Simulation summary

When Nb4Co2N (Fd-3m) is calculated with DFT-r2SCAN, the electrons per atom (filled shells, Nb 4d) is 4.1, the band centre from the Fermi level (filled shells, Nb 4d) is -2.54 eV, the electrons per atom (filled shells, Co 3d) is 7.7, the band centre from the Fermi level (filled shells, Co 3d) is -2.34 eV, the electrons per atom (filled shells, N 2p) is 4.0 and the band centre from the Fermi level (filled shells, N 2p) is -5.93 eV.